HSE run on antimony oxysulfide (Sb₂OS₂) (Cmc2₁, orthorhombic), (1 0 0)-oriented surface, 5.8 Å film (remark: doubtful: the cells may differ in a second way, such as a distortion that only some of them made, so their differences needn't come from the stated change) finished: calculated minimum direct energy gap = 1.510 eV
GGA-PBEsol run on Sc₅GeS₅(1 0 0) surface (C2/m, monoclinic), 11.0 Å film finished: E_vac − E_F = 3.75 eV